Computed values

TaP (space group P2₁/m); r2SCAN; D(E) averaged from about 0.4 eV below to about 0.4 eV above EF 0.419 states/eV per atom
Y₃Pt₂AuZn₃ (space group P31m); HSE06; D(E) averaged from about 0.4 eV below to about 0.4 eV above EF 0.556 states/eV per atom